DFT results

1. Mg2CdO3 [Cc]: PBEsol cell volume per atom 13.1 Å^3/atom
2. TaTi5 [P6/mmm]: vdW-DF2 (remark: doubtful: it includes the strain energy of another functional's geometry) formation energy 0.04 eV per atom